Simulation summary

orthorhombic AlRu2Y2 in Cmce was studied in r2SCAN, where its unscreened intraband plasma energy equals 3.10 eV, its smallest principal Drude plasma energy ħω_p equals 2.88 eV, its first (lowest) plasmon energy equals 13.19 eV, its −ε1/ε2 at 633 nm equals 0.08, its solar absorptivity of the opaque material equals 43 % and its luminous transmittance T_lum for a 10 nm thin film equals 25 %.
Within r2SCAN, Sc4Ru2PdZn in R-3m is found to have an average Bader charge of Sc of 1.51 e, an average Bader charge of Ru of -1.85 e, an average Bader charge of Pd of -1.50 e and an average Bader charge of Zn of -0.82 e.
triclinic C7H9LiO9S in P-1 was studied in r²SCAN+rVV10 shifted to the HSE06 gap, where its long-wavelength index of refraction equals 1.73, its ε_inf equals 3.01, its real refractive index (589 nm) equals 1.78, its static electronic birefringence equals 0.390, its Δn at 589 nm equals 0.459 and its Abbe value equals 20.
BaPdInSn2 in I4mm was studied in r2SCAN, where its modulus of rigidity (G) equals 26.7 GPa, its E-modulus equals 69.5 GPa, its Poisson's coefficient ν equals 0.30, its density ρ equals 7.26 g/cc, its bulk modulus equals 58.6 GPa and its universal elastic anisotropy index equals 0.09.
Within r2SCAN, orthorhombic IrAsS in Pca2_1 is found to have a ΔE(VB1–VB2) of 0.00 eV.
Sr2Ag4GaSn3 in P-4m2 was studied in r2SCAN, where its N(EF) including spin-orbit coupling equals 0.42 per eV per atom.
Within r²SCAN+rVV10, hexagonal lithium aluminum layered double hydroxide chloride (LiAl2(OH)6Cl) in P6_3/mcm is found to have a lithium electric field gradient (Vzz) of 0.071 ×10²¹ V/m², an EFG asymmetry parameter η at the Li site of 0.00, a Li NQCC (absolute value) of 0.068 MHz, a Li NQR frequency ν_NQR (highest line) of 0.034 MHz, an aluminum electric field gradient (Vzz) of 0.138 ×10²¹ V/m² and an EFG asymmetry parameter η at the Al site of 0.00.
Within r²SCAN+rVV10, monoclinic AgRa2Cl6 in P2_1/c is found to have a calculated minimum direct band gap of 0.86 eV and a calculated Eg^SOC of 0.60 eV.
Within r2SCAN, tetragonal BiAu2Sc2 in P4/mbm is found to have a C11 of 109 GPa, a C12 of 96.9 GPa, a C13 of 81.8 GPa, a C33 of 111 GPa, a C44 of 34.9 GPa and a C66 of 29.9 GPa.
Tl2MnSb2Se6 in C2/m was studied in HSE06, where its calculated bandgap energy equals 0.00 eV.
Within HSE06, triclinic C14H12Cl6Si2 in P-1 is found to have a calculated bandgap energy of 5.14 eV.
monoclinic Au2La6CO in P2_1/c was studied in r2SCAN, where its La 5d orbital occupancy per atom equals 2.0, its barycentre of the filled part of the La 5d band referenced to the Fermi energy equals -1.82 eV, its La 4f orbital occupancy per atom equals 0.2, its barycentre of the filled part of the La 4f band referenced to the Fermi energy equals -2.01 eV, its Au 5d orbital occupancy per atom equals 9.5 and its barycentre of the filled part of the Au 5d band referenced to the Fermi energy equals -4.85 eV.
PrNdN2 in R-3m was studied in HSE06 (remark: 4f levels left out), where its calculated bandgap energy equals 0.56 eV.
Within r2SCAN, ScTiZn6 in P-6m2 is found to have an imaginary part of the dielectric constant due to interband transitions at 0.5 eV of 74, an imaginary part of the dielectric constant due to interband transitions at 0.75 eV of 66, an imaginary part of the dielectric constant due to interband transitions at 1 eV of 44, an imaginary part of the dielectric constant due to interband transitions at 1.25 eV of 29, an imaginary part of the dielectric constant due to interband transitions at 1.5 eV of 19 and an imaginary part of the dielectric constant due to interband transitions at 2 eV of 17.
tetragonal NiLa2CaSr in P4/mmm was studied in r2SCAN, where its imaginary part of the dielectric constant due to interband transitions at 3 eV equals 8.4 and its imaginary part of the dielectric constant due to interband transitions at 5 eV equals 2.6.
Within r²SCAN+U+rVV10, RbHgMnCl5 in C2/c is found to have a spacing between the uppermost valence band and the next one of like spin of 0.07 eV.
orthorhombic Zn8PtRh2 in Immm was studied in r2SCAN, where its ε1 at 633 nm equals -3.7 and its imaginary part of the dielectric function at 633 nm equals 17.
Within r2SCAN, hexagonal Zn3PtRh2Zr3 in P-62m is found to have a Zn 3d orbital occupancy per atom of 9.9 and a barycentre of the filled part of the Zn 3d band referenced to the Fermi energy of -7.28 eV.
orthorhombic Cu4La3Si4 in Immm was studied in r2SCAN, where its calculated bandgap energy equals 0.00 eV.
Ba6Bi2Al12O27 in R3 was studied in r2SCAN, where its bulk modulus B equals 88 GPa.
rhombohedral Mo6ScNa9O24 in R-3 was studied in HSE06, where its calculated bandgap energy equals 5.72 eV.
Within r2SCAN, hexagonal Ga3IrY2 in P6_3/mmc is found to have a plasma energy ħω_p of 2.04 eV, a square root of the mean-square Fermi velocity of 3.58 ×10⁵ m/s, a product of resistivity and mean free path of 45.3 ×10⁻¹⁶ Ω m², a smallest principal plasma frequency of 1.86 eV, a largest principal plasma frequency of 2.35 eV and a product of bulk resistivity and mean free path (ρ0λ) along the optimal axis of 38.7 ×10⁻¹⁶ Ω m².
Within r²SCAN+rVV10, monoclinic SiSeS in C2/m is found to have a density ρ of 2.93 g/cc. Measurements on SiSeS (phase not stated) find a density of 2.67 g/cm³ (orthorhombic, shock-synthesised, X-ray density).
Within r²SCAN+rVV10, hexagonal Cm2Cu2I in P-6m2 is found to have a product of resistivity and electron mean free path along the least favourable axis of 540 ×10⁻¹⁶ Ω m².
orthorhombic In2Ca3O6 in Pmc2_1 was studied in r2SCAN, where its effective mass of electrons along the crystallographic a axis equals 0.35 m_e, its c-axis electron effective mass equals 0.39 m_e and its me* along b equals 0.42 m_e.
monoclinic AgSrBa in C2/m was studied in r2SCAN, where its DOS(EF) equals 0.94 per eV per atom.
monoclinic SnNiSr in C2/m was studied in r2SCAN, where its perceptual lightness L* equals 72, its CIELAB red-green coordinate a* equals 3, its b* equals 7 and its CIELAB chroma C* equals 8.
Within r²SCAN+U, LiCo5F12 in Cmmm is found to have a calculated insulating-spin bandgap of 3.95 eV.
Within r2SCAN, monoclinic silver tellurate (Ag2TeO4) in C2/m is found to have a perceptual lightness L* of 50, a CIELAB red-green coordinate a* of 2, a b* of 0.00 and a CIELAB chroma C* of 2.
orthorhombic Zn6Sr5Ba in Cmmm was studied in r2SCAN, where its modulus of rigidity (G) equals 17.9 GPa, its E-modulus equals 44.0 GPa, its Poisson's coefficient ν equals 0.23, its density ρ equals 4.45 g/cc, its bulk modulus equals 27.0 GPa and its universal elastic anisotropy index equals 0.08.
Within r2SCAN, orthorhombic Zn5AuBa2 in Cmcm is found to have a plasma energy ħω_p of 2.94 eV, a square root of the mean-square Fermi velocity of 3.90 ×10⁵ m/s, a product of resistivity and mean free path of 24.3 ×10⁻¹⁶ Ω m², a smallest principal plasma frequency of 2.22 eV, a largest principal plasma frequency of 3.51 eV and a product of bulk resistivity and mean free path (ρ0λ) along the optimal axis of 17.9 ×10⁻¹⁶ Ω m².
Within r2SCAN, tetragonal Au2HfSc in P4/mmm is found to have a Sc 3d orbital occupancy per atom of 1.8, a barycentre of the filled part of the Sc 3d band referenced to the Fermi energy of -2.59 eV, a Hf 5d orbital occupancy per atom of 3.1, a barycentre of the filled part of the Hf 5d band referenced to the Fermi energy of -2.73 eV, an Au 5d orbital occupancy per atom of 9.5 and a barycentre of the filled part of the Au 5d band referenced to the Fermi energy of -5.42 eV.